r2SCAN+rVV10 run on monolayer MoSe2 with an adsorbed Pt_6 cluster, prior to any reaction with the substrate (remark: this method missed its lab check) finished: heaped or upright minus flat-lying energy difference = -1.20 eV